rev-vdW-DF2 predicts that MnGe4S5 in I4 (spins ferromagnetic) has a total magnetic moment per atom of 0.50 Bohr magnetons per atom.